Computed values

NaLi<sub>3</sub>B<sub>2</sub>F<sub>10</sub> (space group C2/m, No. 12) by r2SCAN meta-GGA (remark: without LO-TO splitting) → highest phonon wavenumber at q = 0 (without LO–TO splitting) 1095 cm^-1
K2LiAs (space group R3m) by HSEsol → lowest ω<sub>opt</sub>(Γ) (< 0 if imaginary) 104.2 cm^-1